According to rVV10, carbon diselenide (P4_2/mnm, #136) (pressure: 3 GPa) has a volume of 24.1 A^3/atom.

According to DFT-LDA, ZnSn5Se5Te (Pmm2, #25) has a volume of 25.8 A^3/atom.

According to r2SCAN meta-GGA, B2In3N4P (I-4m2, #119) has a calculated minimum direct energy gap of 0.179 eV.

According to HSE06 hybrid DFT, the Pd-Ni-Bi compound Pd6NiBi (P4/mmm, #123) (remark: doubtful: the run may have ended in a false, metastable or unconverged electronic or spin state) has a magnetic moment per atom of 0.27 Bohr magnetons per atom.

According to r2SCAN meta-GGA, AlB4NP4 (R3m, #160) (pressure: 10 GPa) has a density ρ of 3.110 g/cm^3, a mean distance to the closest neighbouring atom of 1.865 angstrom, a shortest center-to-vertex distance in the P coordination polyhedron of 1.891 angstrom, a longest center-to-vertex distance in the P coordination polyhedron of 1.929 angstrom and a dilatation ΔV/V of -7.317 %.

At the r2SCAN+rVV10 level, gold thallium iodide (AuTlI4) (C2/m, #12) shows a density ρ of 6.379 g/cm^3, a mean distance to the closest neighbouring atom of 2.809 angstrom, a lattice parameter along the a axis of 8.116 angstrom, a cell length b of 13.94 angstrom, a lattice parameter c of 4.428 angstrom and a lattice parameter β (conventional cell) of 109.2 deg.

According to BEEF-vdW, the Ti-Cr-Mn compound Ti5CrMn6 (Immm, #71) (-3% [010] uniaxial strain) has a density of states N(E) averaged over approximately E_F ± 0.4 eV of 0.968 states/eV per atom.

At the rev-vdW-DF2 level, Cu2NCl (P-6m2, #187) shows a density of states N(E) averaged over approximately E_F ± 0.4 eV of 0.778 states/eV per atom, a spin polarization P close to the Fermi level of 2.69 % and a largest single-site spin moment (m_max) of 0.580 μB.